Calculations on the Y_Ge-P_Ge complex in hexagonal GeO2 (charge +1, spin 1/2, about C1 symmetry, nucleus: Ge with 4 O at 1.71 to 1.77 Å, 4.04 Å from the atom with the most spin) with DD-PBE0 on HSE06 geometries (remark: a lower, rearranged state exists) yield a quadrupole coupling eQVzz/h of ⁷³Ge of 31.2 MHz and a net spin on the atom (in its Voronoi cell) of 0.000 electrons.